diamond cubic Si in Fd-3m, Al–Ga complex (Al(Si)–Ga(Si)), charge -1, spin 1/2, about C3v symmetry, nucleus: Si with 4 Si at 2.35 to 2.36 Å, 6.09 Å from the atom with the most spin, mean of 3 alike | r2SCAN on HSE06 geometries (remark: the isotropic part lacks core polarization) | Si-29 contact hyperfine constant: -17.2 MHz | silicon-29 dipolar hyperfine coupling constant (A∥ − A_iso)/2: -3.53 MHz